First-principles data

At the LDA level, polar orthorhombic (Pca21) ZrO₂ with La on 6.25% of the cation sites and Ta on 6.25% of the cation sites ((001)-oriented film at +2% epitaxial strain, biaxial, one Zr₂₈La₂Ta₂O₆₄ special quasirandom structure, uniform switching through the t-phase) (remark: not checked against measurements; the tetragonal structure is distorted) shows an energy difference between the reversed and initial states at fixed dopant positions of -6.4 meV per formula unit and a P_s along c (ΔP/2) of 47.4 μC/cm².
According to LDA, Ce-alloyed polar Pca2₁ ZrO₂ with Ce on 12.5% of cation sites ((001)-oriented film at +2% epitaxial strain, biaxial, one Zr₂₈Ce₄O₆₄ special quasirandom structure, uniform switching through the t-phase) (remark: not checked against measurements) has an energy difference between the reversed and initial states at fixed dopant positions of 2.2 meV per formula unit and a P_s along c (ΔP/2) of 44.5 μC/cm².
At the PBEsol level, polar orthorhombic (Pca21) ZrO₂ with Si on 3.12% of the cation sites and Ce on 3.12% of the cation sites (stress-free, one Zr₃₀SiCeO₆₄ SQS, homogeneous ferroelectric reversal along the tetragonal-mediated path) (remark: not checked against measurements) shows an energy difference between the reversed and initial states at fixed dopant positions of -5.0 meV per formula unit and a P_s along c (ΔP/2) of 43.0 μC/cm².
According to PBEsol, vacancy-compensated Ba-doped Pca2₁ Hf₀.₅Zr₀.₅O₂, Ba on 3.12% of cation sites and vacancies on 1.56% of O sites ((111) film with ε_xx = ε_yy = +2% in the film plane, one Zr₁₆Hf₁₅BaO₆₃ SQS supercell, homogeneous reversal, former spacer layers carrying the polarization afterwards and former polar layers acting as spacers) (remark: not checked against measurements) has an energy difference between the reversed and initial states at fixed dopant positions of 16.0 meV per formula unit and a P_s along c (ΔP/2) of 45.4 μC/cm².